Computed values

With PET-OMat-S (machine-learned potential), we obtain for orthorhombic CoIrNi₂Si₄ (space group Pmm2) (remark: without LO-TO splitting) a highest phonon wavenumber at q = 0 (without LO–TO splitting) of 413 cm⁻¹.

Calculations on CoPdSi (space group P4/nmm) with MACE-MPA-0 (machine-learned potential) (remark: without LO-TO splitting) yield a highest phonon wavenumber at q = 0 (without LO–TO splitting) of 348 cm⁻¹.

Calculations on cubic GaPtS₈W₄ (space group F-43m) with PET-OMat-S (machine-learned potential) (remark: without LO-TO splitting) yield a highest phonon wavenumber at q = 0 (without LO–TO splitting) of 583 cm⁻¹.

With DFT (PBEsol), we obtain for orthorhombic C₃HfTi₃ (space group Cmcm) (remark: without LO-TO splitting) a highest phonon wavenumber at q = 0 (without LO–TO splitting) of 686 cm⁻¹.

With EAM (force field), we obtain for L12 Al₃Ti (space group Pm-3m) (remark: without LO-TO splitting) a highest phonon wavenumber at q = 0 (without LO–TO splitting) of 390 cm⁻¹.

Calculations on tetragonal AuFPbSe (space group P4/nmm) with PET-MAD-S 1.6 (machine-learned potential) (remark: without LO-TO splitting) yield a highest phonon wavenumber at q = 0 (without LO–TO splitting) of 245 cm⁻¹.

With MACE-MPA-0 (machine-learned potential), we obtain for SrFeSb2O6 (space group R3) (remark: without LO-TO splitting) a highest phonon wavenumber at q = 0 (without LO–TO splitting) of 681 cm⁻¹.

With AM05, we obtain for Nb2C (space group P-3m1) (remark: without LO-TO splitting) a highest phonon wavenumber at q = 0 (without LO–TO splitting) of 646 cm⁻¹.